First-principles data

SnO2 in non-crystalline form, one Ne atom, at one cell's bottleneck, in a ring of 5 Sn and 5 O atoms, centred 1.64 Å from the nearest atom of the undisturbed glass, closest contact Ne to O 2.19 Å, at the transition state by r2SCAN+rVV10 (remark: a learned potential made the glass) => Ne Bader charge -0.07 e, max. glass-atom displacement 0.58 Å, glass strain energy 1.01 eV